Computed values

At the HSE level, the In_Ga–Mg_Ga pair in GaN (charge 0, spin 1/2, about C1 symmetry, nucleus: Ga with 4 N at 1.91 to 1.96 Å, 1.91 Å from the atom with the most spin, the 2nd highest in isotropic coupling's size of 3 such) (remark: may not be the lowest state of this charge; the cell is far too small for this state; sensitive to the k-mesh; the isotropic part lacks core polarization) shows a gallium-69 hyperfine parameter along the principal axis of weakest coupling of -36.3 MHz, an intermediate-magnitude principal value of the ⁶⁹Ga hyperfine tensor of -38.9 MHz and a ⁶⁹Ga A-tensor eigenvalue of largest magnitude of -39.7 MHz.

At the HSE level, the Ca_Ga–Li_i pair in beta-Ga2O3 (C2/m) (charge +1, spin 1/2, on the Ga site with 6 O at a mean 2.00 Å, about C1 symmetry, nucleus: Ga with 6 O at 1.94 to 2.07 Å, 2.07 Å from the atom with the most spin) (remark: the isotropic part lacks core polarization) shows a gallium-69 hyperfine parameter along the principal axis of weakest coupling of -42.8 MHz, an intermediate-magnitude principal value of the ⁶⁹Ga hyperfine tensor of -43.5 MHz and a ⁶⁹Ga A-tensor eigenvalue of largest magnitude of -44.6 MHz.